Calculated properties

Pd9MgZn2 in P-3m1 / PET-MAD-S 1.6 (machine-learned potential) / Voigt–Reuss–Hill shear modulus: 39.38 GPa / polycrystalline Young's modulus (Hill): 108.0 GPa / frequency of the highest optical mode at Γ in the computed cell: 265.5 1/cm / Pd3Zn–Pd3Mg mixing energy (Pm-3m endmembers as reference): 5.348 meV/atom / νH: 0.371 / vL (polycrystal): 4.281 km s⁻¹
Na5H3F2 in C2/m / PET-MAD-S 1.6 (machine-learned potential) / Voigt–Reuss–Hill shear modulus: 26.14 GPa / polycrystalline Young's modulus (Hill): 60.62 GPa / νH: 0.159 / vL (polycrystal): 5.656 km s⁻¹ / polycrystalline shear wave velocity: 3.600 km s⁻¹ / θD from elastic constants: 503.2 K
RhAlF6 in R-3 / PET-OMat-S (machine-learned potential) / Voigt–Reuss–Hill shear modulus: 45.64 GPa / polycrystalline Young's modulus (Hill): 102.9 GPa / C11: 95.71 GPa / C12: -10.84 GPa / C13: 39.47 GPa / C33: 120.5 GPa
Bi2O2Se in I4/mmm, at 2.5 GPa / DFT-PBEsol / Voigt–Reuss–Hill shear modulus: 41.58 GPa / polycrystalline Young's modulus (Hill): 109.6 GPa / C11: 178.6 GPa / C12: 90.79 GPa / C13: 58.00 GPa [observed: Bi2O2Se (I4/mmm) at ambient pressure: Young's modulus 59.9 GPa]
PbGe4Si in P3m1 / MACE-MPA-0 (machine-learned potential) / Voigt–Reuss–Hill shear modulus: 25.20 GPa / polycrystalline Young's modulus (Hill): 65.96 GPa / C11: 93.70 GPa / C12: 39.38 GPa / C13: 36.74 GPa / C33: 105.1 GPa
Nb2Ag in P4/nmm / MACE-MPA-0 (machine-learned potential) / Voigt–Reuss–Hill shear modulus: 44.59 GPa / polycrystalline Young's modulus (Hill): 119.3 GPa / C11: 191.2 GPa / C12: 117.9 GPa / C13: 91.23 GPa / C33: 144.2 GPa
V2Co in I4/mcm / PET-OMat-S (machine-learned potential) / Voigt–Reuss–Hill shear modulus: 66.02 GPa / polycrystalline Young's modulus (Hill): 178.7 GPa / C11: 275.6 GPa / C12: 183.1 GPa / C13: 135.7 GPa / C33: 368.5 GPa
Hg4Te3S in P-43m / Stillinger-Weber (force field) / Voigt–Reuss–Hill shear modulus: 15.90 GPa / polycrystalline Young's modulus (Hill): 42.90 GPa / frequency of the highest optical mode at Γ in the computed cell: 321.1 1/cm / HgTe–HgS mixing energy (F-43m endmembers as reference): 15.33 meV/atom / νH: 0.349 / vL (polycrystal): 2.916 km s⁻¹
CaSn2S3 in I4/mmm / DFT-PBEsol / Voigt–Reuss–Hill shear modulus: 32.40 GPa / polycrystalline Young's modulus (Hill): 82.58 GPa / C11: 108.1 GPa / C12: 58.75 GPa / C13: 18.00 GPa / C33: 143.6 GPa
SrNiCl6 in R-3m / DFT (LDA) / Voigt–Reuss–Hill shear modulus: 16.30 GPa / polycrystalline Young's modulus (Hill): 42.77 GPa / C11: 43.66 GPa / C12: 24.80 GPa / C13: 35.41 GPa / C33: 96.51 GPa
BaAgI5Br in P1 / DFT-PBEsol / Voigt–Reuss–Hill shear modulus: 4.31 GPa / polycrystalline Young's modulus (Hill): 11.13 GPa / νH: 0.290 / vL (polycrystal): 1.775 km s⁻¹ / polycrystalline shear wave velocity: 0.966 km s⁻¹ / θD from elastic constants: 91.49 K
YZrIn4 in F-43m / PET-MAD-S 1.6 (machine-learned potential) / Voigt–Reuss–Hill shear modulus: 34.61 GPa / polycrystalline Young's modulus (Hill): 89.27 GPa / C11: 122.0 GPa / C12: 45.19 GPa / C44: 32.29 GPa / νH: 0.290
rock-salt ScS / PET-OMAD-S (machine-learned potential) / Voigt–Reuss–Hill shear modulus: 58.34 GPa / polycrystalline Young's modulus (Hill): 147.7 GPa / C11: 267.6 GPa / C12: 23.76 GPa / C44: 33.85 GPa / νH: 0.266
LiGaSTe in Cc / DFT-PBEsol / Voigt–Reuss–Hill shear modulus: 16.39 GPa / polycrystalline Young's modulus (Hill): 42.79 GPa / frequency of the highest optical mode at Γ in the computed cell: 381.5 1/cm / νH: 0.306 / vL (polycrystal): 3.795 km s⁻¹ / polycrystalline shear wave velocity: 2.008 km s⁻¹
CdCN2 in C2/m / PET-OMAD-S (machine-learned potential) / Voigt–Reuss–Hill shear modulus: 21.47 GPa / polycrystalline Young's modulus (Hill): 59.77 GPa / νH: 0.392 / vL (polycrystal): 4.998 km s⁻¹ / polycrystalline shear wave velocity: 2.104 km s⁻¹ / θD from elastic constants: 300.9 K
Ag3SeF2 in Immm / SevenNet-0 (machine-learned potential) (remark: doubtful: it relaxed to a cell whose proportions differ from the given one's by over 8%) / Voigt–Reuss–Hill shear modulus: 6.77 GPa / polycrystalline Young's modulus (Hill): 19.44 GPa / νH: 0.436 / vL (polycrystal): 2.909 km s⁻¹ / polycrystalline shear wave velocity: 0.981 km s⁻¹ / θD from elastic constants: 128.4 K